Computed values

PBEsol on rescaled r²SCAN geometries predicts that interstitial Cl in Mo3Si (Pm-3n) (under 1 bar each of HCl and H2, if no compound forms) (remark: not checked against measurements) has a log10 of the solubility in Cl atoms per host atom (100 °C) of -114.7, a log10 of the solubility in Cl atoms per host atom (400 °C) of -65.8 and a log10 of the solubility in Cl atoms per host atom (800 °C) of -43.0.